PBEsol ΔSCF on r²SCAN+rVV10 geometries run on Si0.5Ge0.5(100)-(2×1) with the dangling bond of every dimer atom saturated by one Cl, Ru atom (bonded to 4 O) of intact adsorbed RuO4, 0.82 nm⁻² coverage (remark: not checked against measurements; one random arrangement of the alloy; at best metastable, as a reacted form is lower; a bond of the surface opens; less sure, as electrons probably drifted into a level that the hole pulls down; less sure for a transition metal in a compound) finished: core-level Ru 3d5/2 binding-energy shift (relative to Ru bonded to 4 O in gaseous RuO4) = -5.75 eV
r²SCAN+rVV10//rev-vdW-DF2 run on H2 on TaSi2(10-12) with Si termination and an H precoverage of 15.7 per nm², cell cross-section 1.53 nm^2 (remark: the same calculation in rev-vdW-DF2 missed its lab check on clean surfaces; the surface itself rearranges; the layer rearranges into a lower form than its reference; the search may have missed a lower arrangement of the layer) finished: adsorption energy (negative if bound) = -0.05 eV, change in adsorption energy from the clean surface (positive if weaker) = 0.00 eV